compound & system & method & remark & result \\
\hline
Si–N bond-breaking reaction between HF and Si(NH$_2$)$_3$-NHSiF$_3$ (silicon nitride in the cluster approximation) under aqueous conditions & with 3 extra explicit water molecules and 1 M etchant, via an associative route & PBE0-D3(BJ)/SMD//B3LYP-D4 & this method missed its lab check & G$_{rel}$ of the 4th TS (Si–N bond-breaking step, 25 °C, separated reactants as reference) 17.1 kJ/mol; Gibbs free energy change from the separated reactants to the product complex at 25 °C -66.3 kJ/mol \\
O vacancy near the amorphous HfO$_2$/amorphous InGa$_3$Zn$_2$O$_8$ interface & 1.4 Å into the a-InGa$_3$Zn$_2$O$_8$ from interface 1 & HSE06 & one site in one model; one charge is only metastable; the glass itself may hold the carrier; includes a wider rearrangement of the stack; a lower structure may be missing; this method missed its lab check & E(+2/0) − E$_V$, with E$_V$ of amorphous InGa$_3$Zn$_2$O$_8$ 3.16 eV \\